1. tetragonal (XeF2)(IF5) (No. 87): r2SCAN+rVV10 shifted to the HSE06 gap n_⊥c (λ = 589 nm) 1.75, refractive index along the c axis at 589 nm 1.51
2. monoclinic ZnNiGe2O6 (No. 15): r2SCAN+U shifted to the HSE06 gap index of refraction at 589 nm along a principal axis tilted 37° from a 1.90, refractive index along the b axis at 589 nm 1.92, refractive index at 49° from [001] at a wavelength of 589 nm 1.94